VTa2C2, (11-20)-oriented slab, approximately 9 Å thick, indexed in the ordered unit cell, with Nb on the outermost Ta sites by GGA-PBEsol → net magnetic moment 0.04 μB/atom
Cs2GeCl5Br (I4mm), (100) facet, t_film = 11.0 Å by HSE → mean distance to the nearest neighbour 2.617 Å, distance between the film's outermost nuclei 10.67 Å, shortest distance between two atoms 2.276 Å
Nb4Ba3KO12 (P4/mmm), neutral Nb vacancy (VNb), 40-atom supercell, elemental reference states by SG4 (remark: doubtful: it includes the strain energy of another functional's geometry) → formation energy 3.70 eV
Be2SrP2 (I4/mmm) by GGA-PBEsol (remark: without LO-TO splitting) → highest zone-center phonon frequency 579 cm-1
Sr2Pd4P3 (I-4m2) by GGA-PBEsol → volume 18.5 Å³/atom
Co3Ti2Ge (P6_3/mmc) by r²SCAN → calculated band gap 0.00 eV
ordered Sn0.5Ge0.25Si0.25 (P2_1/m), (010) facet, 8.6 Å thick hydrogen-passivated film by WC → ionization energy 4.44 eV
Sc2GeS (R-3m), (10-10) facet, t_film = 6.4 Å by GGA-PBEsol → work function 3.75 eV
Ag2Mg4Sr (P4_2/mnm), (001) facet, t_film = 9.1 Å by SCAN+rVV10 → work function 3.46 eV
TiAl7O12 (P1) by r²SCAN → mean distance from Ti to its 6 nearest neighbours 2.054 Å
Ta2Pt (I4/mcm), (101) surface, 12.0 Å film by r²SCAN → work function 4.53 eV
Hf8CN5 (Cm) by LDA → density of states within about 0.4 eV of the Fermi level 0.474 states/eV per atom
Cu3WMo3YO12 (R-3) by HSE → energy of mixing from YW4Cu3O12 and YMo4Cu3O12 in the Im-3 structure -35.18 meV/atom
Ca4BiSb3Se8F4 (I4mm) by SevenNet-l3i5+D3(BJ) (machine-learned potential) → shear modulus (Hill average) 19.50 GPa, Young's modulus (Hill average) 52.63 GPa, highest zone-centre vibration of the computed cell 328.8 cm⁻¹, energy of mixing from CaBiSe2F and CaSbSe2F in the P4/nmm structure 1.529 meV/atom, Poisson's ratio (Hill average) 0.349, longitudinal speed of sound in a polycrystal 3.975 km/s
In2Ni2Rh4BC (I4/mmm) by LDA (remark: doubtful: it includes the strain energy of another functional's geometry) → formation energy -0.25 eV/atom
ScYO3 (R-3), (10-11) facet, t_film = 13.6 Å by HSE03+SOC → calculated band gap 4.13 eV; vs expt.: ScYO3 (amorphous): band gap = 6.0 eV (film)
Mg5Zr4 (I4/mmm), (110) surface, 13.9 Å film by WC → work function 3.05 eV
MgHgS2 (Cm), Cu substituting for Mg (site 2 of 2), 1 in 8 by r2SCAN+D3(BJ)-ATM (remark: doubtful: it includes the strain energy of another functional's geometry) → substitution energy 3.39 eV
Pt6FeV2 (P-62m), (10-10) facet, t_film = 12.7 Å by GGA-PBEsol (remark: not the ground state; doubtful) → surface energy 2.43 J/m2
Ta5WCN5 (Pm), S substituting for N (site 1 of 5), 1 in 10 by r²SCAN → substitution energy 3.09 eV
Pb4SSe2Te (P2/m), neutral Te antisite on the Pb site (TePb) (next to 1 S, 3 Se and 2 Te), calculated in a cell of 32 atoms by r²SCAN → mean outward shift of the defect site's first shell of neighbours 0.021 Å, largest shift of a host atom 0.422 Å
Al3Pd2Sc3Si (P31m) by OFR2 → density of states within about 0.4 eV of the Fermi level 0.466 states/eV per atom
La6Pd9Au3SiSb11 (C222) by r²SCAN → lattice constant a 6.638 Å, lattice constant b 19.94 Å, lattice constant c 10.44 Å
D03 Fe3Ga (Fm-3m), Mo substituting for Ga, 1 in 8 by r2SCAN+rVV10 (remark: doubtful) → substitution energy 0.70 eV